DFT results

Q: What does PBEsol + Boltzmann transport with a constant relaxation time give for B₂C₂La [P4/mbm, no. 127] (r2SCAN structure) (remark: the same calculation in r2SCAN missed its lab check on Hall coefficients for a constant mean free path)?
A: The ordinary R_H (B ∥ a, B → 0, 295 K) is -2.49 ×10⁻¹⁰ m³/C, the low-field ordinary Hall coefficient R_H at 295 K for B ∥ c is -3.32 ×10⁻¹⁰ m³/C and the direction-averaged ordinary low-field Hall coefficient R_H at 295 K (negative for electrons) is -2.76 ×10⁻¹⁰ m³/C.

Q: What does LAK + Boltzmann transport with a constant relaxation time give for Ca₅CdCu₂ [I4/mcm, no. 140] (r2SCAN structure) (remark: the same calculation in r2SCAN missed its lab check on Hall coefficients for a constant mean free path; a component's sign depends on the scattering that is assumed)?
A: The ordinary R_H (B ∥ a, B → 0, 295 K) is -4.83 ×10⁻¹⁰ m³/C, the low-field ordinary Hall coefficient R_H at 295 K for B ∥ c is -3.19 ×10⁻¹⁰ m³/C and the direction-averaged ordinary low-field Hall coefficient R_H at 295 K (negative for electrons) is -4.29 ×10⁻¹⁰ m³/C.

Task: estimate the r2SCAN + Boltzmann transport with a constant relaxation time result for MoNiP₈ [P3̄1c, no. 163] (r2SCAN structure) (remark: this method missed its lab check on Hall coefficients for a constant mean free path; the mean Hall coefficient's sign depends on the scattering that is assumed).
Answer: ordinary R_H (B ∥ a, B → 0, 295 K) -26.0 ×10⁻¹⁰ m³/C, low-field ordinary Hall coefficient R_H at 295 K for B ∥ c -34.7 ×10⁻¹⁰ m³/C and direction-averaged ordinary low-field Hall coefficient R_H at 295 K (negative for electrons) -28.9 ×10⁻¹⁰ m³/C

Task: estimate the LAK + Boltzmann transport with a constant relaxation time result for CaIn₂Pt [Cmcm, no. 63] (r2SCAN structure, axes a < c < b) (remark: the same calculation in r2SCAN missed its lab check on Hall coefficients for a constant mean free path).
Answer: ordinary R_H (B ∥ a, B → 0, 295 K) 0.092 ×10⁻¹⁰ m³/C, normal Hall coefficient at 295 K (low field along b, negative for n-type conduction) 2.16 ×10⁻¹⁰ m³/C, low-field ordinary Hall coefficient R_H at 295 K for B ∥ c -0.257 ×10⁻¹⁰ m³/C and direction-averaged ordinary low-field Hall coefficient R_H at 295 K (negative for electrons) 0.665 ×10⁻¹⁰ m³/C

Q: What does LAK + Boltzmann transport with a constant relaxation time give for ZrPd [Cmcm] (r2SCAN structure, axes a < c < b) (remark: the same calculation in r2SCAN missed its lab check on Hall coefficients for a constant mean free path; the lattice has imaginary phonons at 295 K in one or more functionals)?
A: The ordinary R_H (B ∥ a, B → 0, 295 K) is -7.09 ×10⁻¹⁰ m³/C, the normal Hall coefficient at 295 K (low field along b, negative for n-type conduction) is -0.081 ×10⁻¹⁰ m³/C, the low-field ordinary Hall coefficient R_H at 295 K for B ∥ c is -4.48 ×10⁻¹⁰ m³/C and the direction-averaged ordinary low-field Hall coefficient R_H at 295 K (negative for electrons) is -3.88 ×10⁻¹⁰ m³/C.

Task: estimate the HSE06 + Boltzmann transport with a constant relaxation time result for TiFe [Pm-3m] (r2SCAN structure) (remark: the same calculation in r2SCAN missed its lab check on Hall coefficients for a constant mean free path).
Answer: weak-field ordinary Hall coefficient at 295 K 10.7 ×10⁻¹⁰ m³/C

Task: estimate the LAK + Boltzmann transport with a constant relaxation time result for Bi₂Hf [Pnnm, no. 58] (r2SCAN structure, axes c < a < b) (remark: the same calculation in r2SCAN missed its lab check on Hall coefficients for a constant mean free path; without dispersion, so weakly bound layers or chains may lie too far apart; the mean Hall coefficient's sign depends on the scattering that is assumed; so anisotropic that a polycrystal's value can lie far from the mean).
Answer: ordinary R_H (B ∥ a, B → 0, 295 K) 8.19 ×10⁻¹⁰ m³/C, normal Hall coefficient at 295 K (low field along b, negative for n-type conduction) -7.24 ×10⁻¹⁰ m³/C, low-field ordinary Hall coefficient R_H at 295 K for B ∥ c -12.3 ×10⁻¹⁰ m³/C and direction-averaged ordinary low-field Hall coefficient R_H at 295 K (negative for electrons) -3.77 ×10⁻¹⁰ m³/C

Q: What does LAK + Boltzmann transport with a constant relaxation time give for Ir₃Sn₇ [Im3̄m, no. 229] (r2SCAN structure) (remark: the same calculation in r2SCAN missed its lab check on Hall coefficients for a constant mean free path; its Fermi surface is small, so slight doping could change this greatly)?
A: The weak-field ordinary Hall coefficient at 295 K is 479 ×10⁻¹⁰ m³/C.

Task: estimate the HSE06 + Boltzmann transport with a constant mean free path result for B20 RhSi [P2₁3, no. 198] (r2SCAN structure) (remark: the same calculation in r2SCAN missed its lab check; the mean Hall coefficient's sign depends on the scattering that is assumed).
Answer: weak-field ordinary Hall coefficient at 295 K -8.13 ×10⁻¹⁰ m³/C

Task: estimate the LAK + Boltzmann transport with a constant relaxation time result for ZrIrSn [P-62m] (r2SCAN structure) (remark: the same calculation in r2SCAN missed its lab check on Hall coefficients for a constant mean free path; so anisotropic that a polycrystal's value can lie far from the mean; numerically unsure, as it hardly conducts in one direction).
Answer: ordinary R_H (B ∥ a, B → 0, 295 K) 11.7 ×10⁻¹⁰ m³/C, low-field ordinary Hall coefficient R_H at 295 K for B ∥ c 64.8 ×10⁻¹⁰ m³/C and direction-averaged ordinary low-field Hall coefficient R_H at 295 K (negative for electrons) 29.4 ×10⁻¹⁰ m³/C

Task: estimate the r2SCAN + SOC + Boltzmann transport with a constant relaxation time result for CoHf₂P [P2₁/m, no. 11] (r2SCAN structure, axes b < a < c) (remark: the same calculation in r2SCAN missed its lab check on Hall coefficients for a constant mean free path).
Answer: direction-averaged ordinary low-field Hall coefficient R_H at 295 K (negative for electrons) 0.210 ×10⁻¹⁰ m³/C

Task: estimate the PBEsol + Boltzmann transport with electron-phonon scattering result for WC-type NbN [P-6m2] (remark: the same calculation in r2SCAN missed its lab check on Hall coefficients for a constant mean free path).
Answer: ordinary R_H (B ∥ a, B → 0, 295 K) 52.3 ×10⁻¹⁰ m³/C, low-field ordinary Hall coefficient R_H at 295 K for B ∥ c 31.4 ×10⁻¹⁰ m³/C, direction-averaged ordinary low-field Hall coefficient R_H at 295 K (negative for electrons) 45.3 ×10⁻¹⁰ m³/C and phonon-limited Hall mobility at 295 K from direction-averaged transport coefficients 150 cm²/(V s)

Task: estimate the r2SCAN + Boltzmann transport with a constant mean free path result for CdZr₂ [I4/mmm, no. 139] (r2SCAN structure) (remark: this method missed its lab check; a component's sign depends on the scattering that is assumed).
Answer: ordinary R_H (B ∥ a, B → 0, 295 K) 4.68 ×10⁻¹⁰ m³/C, low-field ordinary Hall coefficient R_H at 295 K for B ∥ c -0.821 ×10⁻¹⁰ m³/C and direction-averaged ordinary low-field Hall coefficient R_H at 295 K (negative for electrons) 2.85 ×10⁻¹⁰ m³/C

Task: estimate the r2SCAN + Boltzmann transport with a constant mean free path result for CPbTi₂ MAX phase (r2SCAN structure) (remark: this method missed its lab check; so anisotropic that a polycrystal's value can lie far from the mean).
Answer: ordinary R_H (B ∥ a, B → 0, 295 K) -2.69 ×10⁻¹⁰ m³/C, low-field ordinary Hall coefficient R_H at 295 K for B ∥ c -2.11 ×10⁻¹⁰ m³/C and direction-averaged ordinary low-field Hall coefficient R_H at 295 K (negative for electrons) -2.50 ×10⁻¹⁰ m³/C

Q: What does r2SCAN + SOC + Boltzmann transport with a constant mean free path give for D024 HfPd₃ (r2SCAN structure) (remark: the same calculation in r2SCAN missed its lab check; a component's sign depends on the scattering that is assumed)?
A: The ordinary R_H (B ∥ a, B → 0, 295 K) is -3.61 ×10⁻¹⁰ m³/C, the low-field ordinary Hall coefficient R_H at 295 K for B ∥ c is 16.5 ×10⁻¹⁰ m³/C and the direction-averaged ordinary low-field Hall coefficient R_H at 295 K (negative for electrons) is 3.11 ×10⁻¹⁰ m³/C.

Q: What does HSE06 + Boltzmann transport with a constant mean free path give for β1-NiZn (r2SCAN structure) (remark: the same calculation in r2SCAN missed its lab check; so anisotropic that a polycrystal's value can lie far from the mean)?
A: The ordinary R_H (B ∥ a, B → 0, 295 K) is -0.272 ×10⁻¹⁰ m³/C, the low-field ordinary Hall coefficient R_H at 295 K for B ∥ c is 1.43 ×10⁻¹⁰ m³/C and the direction-averaged ordinary low-field Hall coefficient R_H at 295 K (negative for electrons) is 0.295 ×10⁻¹⁰ m³/C.

Task: estimate the RPBE + Boltzmann transport with electron-phonon scattering result for GaLi₂Rh [F4̄3m, no. 216] (remark: the same calculation in r2SCAN missed its lab check on Hall coefficients for a constant mean free path).
Answer: weak-field ordinary Hall coefficient at 295 K 0.515 ×10⁻¹⁰ m³/C and phonon-limited Hall mobility μ_H at 295 K 5.9 cm²/(V s)

Q: What does HSE06 + Boltzmann transport with a constant relaxation time give for CoGa₅Lu [P4/mmm, no. 123] (r2SCAN structure) (remark: the same calculation in r2SCAN missed its lab check on Hall coefficients for a constant mean free path; the mean Hall coefficient's sign depends on the scattering that is assumed)?
A: The ordinary R_H (B ∥ a, B → 0, 295 K) is 1.21 ×10⁻¹⁰ m³/C, the low-field ordinary Hall coefficient R_H at 295 K for B ∥ c is -2.78 ×10⁻¹⁰ m³/C and the direction-averaged ordinary low-field Hall coefficient R_H at 295 K (negative for electrons) is -0.123 ×10⁻¹⁰ m³/C.

Task: estimate the HSE06 + Boltzmann transport with a constant relaxation time result for Ta2AlC MAX phase [P63/mmc] (r2SCAN structure) (remark: the same calculation in r2SCAN missed its lab check on Hall coefficients for a constant mean free path; so anisotropic that a polycrystal's value can lie far from the mean).
Answer: ordinary R_H (B ∥ a, B → 0, 295 K) -4.58 ×10⁻¹⁰ m³/C, low-field ordinary Hall coefficient R_H at 295 K for B ∥ c -0.392 ×10⁻¹⁰ m³/C and direction-averaged ordinary low-field Hall coefficient R_H at 295 K (negative for electrons) -3.18 ×10⁻¹⁰ m³/C

Q: What does r2SCAN + SOC + Boltzmann transport with a constant relaxation time give for Ag₂As₂Ba [I4/mmm, no. 139] (r2SCAN structure) (remark: the same calculation in r2SCAN missed its lab check on Hall coefficients for a constant mean free path; the mean Hall coefficient's sign depends on the scattering that is assumed)?
A: The ordinary R_H (B ∥ a, B → 0, 295 K) is 11.8 ×10⁻¹⁰ m³/C, the low-field ordinary Hall coefficient R_H at 295 K for B ∥ c is 1.15 ×10⁻¹⁰ m³/C and the direction-averaged ordinary low-field Hall coefficient R_H at 295 K (negative for electrons) is 8.23 ×10⁻¹⁰ m³/C.

Task: estimate the LAK + Boltzmann transport with a constant relaxation time result for NiP₃Si₂ [Imm2, no. 44] (r2SCAN structure, axes a < c < b) (remark: the same calculation in r2SCAN missed its lab check on Hall coefficients for a constant mean free path; so anisotropic that a polycrystal's value can lie far from the mean).
Answer: ordinary R_H (B ∥ a, B → 0, 295 K) 43.7 ×10⁻¹⁰ m³/C, normal Hall coefficient at 295 K (low field along b, negative for n-type conduction) 4.65 ×10⁻¹⁰ m³/C, low-field ordinary Hall coefficient R_H at 295 K for B ∥ c 5.73 ×10⁻¹⁰ m³/C and direction-averaged ordinary low-field Hall coefficient R_H at 295 K (negative for electrons) 18.0 ×10⁻¹⁰ m³/C

Task: estimate the PBEsol + Boltzmann transport with a constant relaxation time result for B₂Ir₃Y [P6/mmm, no. 191] (r2SCAN structure) (remark: the same calculation in r2SCAN missed its lab check on Hall coefficients for a constant mean free path; so anisotropic that a polycrystal's value can lie far from the mean).
Answer: ordinary R_H (B ∥ a, B → 0, 295 K) 2.43 ×10⁻¹⁰ m³/C, low-field ordinary Hall coefficient R_H at 295 K for B ∥ c -6.92 ×10⁻¹⁰ m³/C and direction-averaged ordinary low-field Hall coefficient R_H at 295 K (negative for electrons) -0.688 ×10⁻¹⁰ m³/C

Task: estimate the r2SCAN + Boltzmann transport with a constant relaxation time result for GaPd₂ [Pnma, no. 62] (r2SCAN structure, axes b < a < c) (remark: this method missed its lab check on Hall coefficients for a constant mean free path).
Answer: ordinary R_H (B ∥ a, B → 0, 295 K) 1.88 ×10⁻¹⁰ m³/C, normal Hall coefficient at 295 K (low field along b, negative for n-type conduction) 0.247 ×10⁻¹⁰ m³/C, low-field ordinary Hall coefficient R_H at 295 K for B ∥ c 2.69 ×10⁻¹⁰ m³/C and direction-averaged ordinary low-field Hall coefficient R_H at 295 K (negative for electrons) 1.60 ×10⁻¹⁰ m³/C

Task: estimate the r2SCAN + SOC + Boltzmann transport with a constant mean free path result for BiLa₂O₂ [I4/mmm, no. 139] (r2SCAN structure) (remark: the same calculation in r2SCAN missed its lab check; so anisotropic that a polycrystal's value can lie far from the mean; numerically unsure, as it hardly conducts in one direction).
Answer: ordinary R_H (B ∥ a, B → 0, 295 K) 18.4 ×10⁻¹⁰ m³/C, low-field ordinary Hall coefficient R_H at 295 K for B ∥ c -0.427 ×10⁻¹⁰ m³/C and direction-averaged ordinary low-field Hall coefficient R_H at 295 K (negative for electrons) 12.1 ×10⁻¹⁰ m³/C